First-principles data

| compound | symmetry | system | functional | result |
|---|---|---|---|---|
| As4S3 | Pnma | P on S's site | the study of a defect (r2SCAN+rVV10, against HSE06's band edges) | ΔE$_{f}$ of the defect at midgap under optimal growth conditions for its formation 1.24 eV |
| NaLiSnTe2 | Pnma | interstitial H | the study of a defect (r2SCAN+rVV10, against HSE06's band edges) | ΔE$_{f}$ of the defect at midgap under optimal growth conditions for its formation 1.70 eV |
| CuAlI4 | I-4 | interstitial H | the study of a defect (r2SCAN, against HSE06's band edges) | ΔE$_{f}$ of the defect at midgap under optimal growth conditions for its formation 2.03 eV |
| Tm$_{2}$O$_{2}$Se | P$\bar{3}$m1 | H interstitial defect | the study of a defect (r2SCAN, against HSE06's band edges) | ΔE$_{f}$ of the defect at midgap under optimal growth conditions for its formation 1.30 eV; formation energy of H_i⁺ at the VBM 0.69 eV |